DFT results

| Compound | System | Theory | a [Å] | Average distance from the impurity site to the 6 nearest atoms [Å] | Change in cell volume per atom [%] |
|---|---|---|---|---|---|
| rock-salt CdS | Er_Cd center, 1 in every 16 substituted | DFT (PBEsol) | 5.416 | 2.743 | 1.039 |